First-principles data

AlSrSiH (P3m1) was studied in HSE06, where its calculated Eg^dir equals 1.744 eV.